Calculated properties

Calculations on monoclinic Cs<sub>3</sub>P<sub>2</sub> (space group No. 15) with r2SCAN+rVV10 yield a site-projected magnetic moment of P of 0.15 μB. With r2SCAN+rVV10, we obtain for monoclinic Ba<sub>6</sub>AsTe<sub>2</sub>I<sub>3</sub> (space group No. 12) an electronic density of states N(E<sub>F</sub>) with SO coupling of 0.39 per eV per atom. With DFT-r2SCAN, we obtain for orthorhombic In<sub>12</sub>Ga<sub>4</sub>Rh<sub>2</sub>O<sub>15</sub> (space group No. 31) an electron occupation of the 5s subshell per indium atom of 0.9, an In 5s-band center vs. VBM (occupied states) of -4.56 eV, an electron occupation of the 5p subshell per indium atom of 1.2, an In 5p-band center vs. VBM (occupied states) of -3.12 eV, an electron occupation of the 4s subshell per gallium atom of 0.5 and a Ga 4s-band center vs. VBM (occupied states) of -6.81 eV. Calculations on triclinic C<sub>20</sub>H<sub>36</sub>NiS<sub>8</sub> (space group No. 2) with r2SCAN+rVV10 yield a shortest C–H distance of 1.09 Å, a nearest-neighbour C–C distance of 1.40 Å, a shortest C–S distance of 1.70 Å and a shortest Ni–S distance of 2.11 Å. With DFT-r2SCAN, we obtain for V2CoSi (space group Ama2) a bulk elastic modulus of 211 GPa. Calculations on triclinic C<sub>16</sub>H<sub>28</sub>CoN<sub>10</sub>O<sub>10</sub> (space group No. 2) with r2SCAN+rVV10 yield a convex hull distance ΔE<sub>hull</sub> of 192 meV atom⁻¹, an atomisation energy per atom of 4.57 eV atom⁻¹ and a crystallographic density D<sub>x</sub> of 1.68 g/cm3. With DFT-r2SCAN, we obtain for orthorhombic MgZnMoO<sub>4</sub> (space group No. 74) a mean local plus induced spin moment per Mo atom of 1.67 μB. Calculations on monoclinic Ba<sub>6</sub>Te<sub>5</sub>Se (space group No. 12) with r2SCAN+rVV10 yield a mean Ba Bader volume of 29.6 Å³, a mean Te Bader volume of 55.7 Å³ and a mean Se Bader volume of 47.0 Å³.